tetragonal lithium nitridoborate (Li3BN2) (I4_1/amd), O at the N position (O_N), 1 of 8 replaced
functional: PBEsol
a: 6.516 Å
lattice constant c: 10.18 Å
mean shortest interatomic distance from the doping site: 1.390 Å
per-atom volume change ΔV/V_0: -1.723 %

monoclinic HSnPO3 (Cc), isolated sheet, 1-layer
functional: r2SCAN+rVV10
conduction band minimum below the vacuum level: 1.94 eV

monoclinic Mg4CdCuO6 (P2/m), neutral O-site vacancy (V_O) (site 1 of 4), simulation box of 24 atoms
functional: PBEsol0
remark: doubtful: the moment doesn't fit the electron count, so bands are partly filled on this k-mesh
theoretical max. energy gap near E_F: 1.847 eV
theoretical E_gap (HOMO-LUMO): 0.000 eV
total spin magnetic moment of the cell: 1.494 μ_B
largest on-site spin moment: 0.699 μ_B

monoclinic aluminium tantalate (AlTaO4) (C2/m), (110)-oriented surface, film thickness 7.2 Å
functional: LDA
conduction band minimum below the vacuum level: 3.67 eV